{"compound": "VH2P3O10", "space_group": "P21/c", "method": "r²SCAN+U", "mean atomic spin moment of vanadium including its induced spin density [μB]": 2}
{"compound": "MgFe2Mo2O8Cl2", "space_group": "C2/m, monoclinic", "method": "r²SCAN+U", "mean atomic spin moment of iron including its induced spin density [μB]": 4}
{"compound": "CoBO3", "space_group": "P-1, triclinic", "method": "r²SCAN+U", "mean atomic spin moment of cobalt including its induced spin density [μB]": 4}
{"compound": "V6AuSb", "space_group": "Pm-3", "method": "r2SCAN meta-GGA", "remark": "With all its spins parallel, the crystal lies 45 meV per spin above this order in r2SCAN, which is far less than in the model. So its spins don't follow the model, and none of these values can be relied on", "mean atomic spin moment of vanadium including its induced spin density [μB]": 1.61}
{"compound": "Na3HfV2Se6", "space_group": "C2/m, monoclinic", "method": "r2SCAN meta-GGA", "mean atomic spin moment of vanadium including its induced spin density [μB]": 2.5}
{"compound": "K3MoF6 (potassium hexafluoromolybdate(III))", "space_group": "Fm-3m, cubic", "method": "r²SCAN+U", "mean atomic spin moment of molybdenum including its induced spin density [μB]": 3}
{"compound": "Ca2NiCoSi4O12", "space_group": "C2", "method": "r²SCAN+U", "mean atomic spin moment of nickel including its induced spin density [μB]": 2, "mean atomic spin moment of cobalt including its induced spin density [μB]": 3}
{"compound": "CaMg14NiO16", "space_group": "P4/mmm", "method": "r2SCAN meta-GGA", "mean atomic spin moment of nickel including its induced spin density [μB]": 1.93}
{"compound": "ScVFe2", "space_group": "P4/mmm, tetragonal", "method": "r2SCAN meta-GGA", "mean atomic spin moment of vanadium including its induced spin density [μB]": 1.78, "mean atomic spin moment of iron including its induced spin density [μB]": 1.8}
{"compound": "Mg14NiFeO16", "space_group": "P4/mmm, tetragonal", "method": "r2SCAN meta-GGA", "mean atomic spin moment of nickel including its induced spin density [μB]": 1.93, "mean atomic spin moment of iron including its induced spin density [μB]": 3.93}
{"compound": "BaEuSiS4", "space_group": "P21/m", "method": "r²SCAN+U", "mean atomic spin moment of europium including its induced spin density [μB]": 6.97}
{"compound": "Ba2Mn2OSe2F2", "space_group": "I4/mmm, tetragonal", "method": "r2SCAN meta-GGA", "mean atomic spin moment of manganese including its induced spin density [μB]": 5}
{"compound": "V2CS", "space_group": "R-3m, rhombohedral", "method": "r2SCAN meta-GGA", "remark": "With all its spins parallel, the crystal lies 20 meV per spin above this order in r2SCAN, which is far less than in the model. So its spins don't follow the model, and none of these values can be relied on", "mean atomic spin moment of vanadium including its induced spin density [μB]": 0.81}
{"compound": "ScZrCr4", "space_group": "I-4m2, tetragonal", "method": "r2SCAN meta-GGA", "remark": "With all its spins parallel, the crystal lies 178 meV per spin above this order in r2SCAN, which is far less than in the model. So its spins don't follow the model, and none of these values can be relied on", "mean atomic spin moment of chromium including its induced spin density [μB]": 2.69}
{"compound": "Zn4MnOS4", "space_group": "Cm, monoclinic", "method": "r2SCAN meta-GGA", "mean atomic spin moment of manganese including its induced spin density [μB]": 5}
{"compound": "La4FeSb2S10", "space_group": "Pbcm", "method": "r2SCAN meta-GGA", "mean atomic spin moment of iron including its induced spin density [μB]": 4}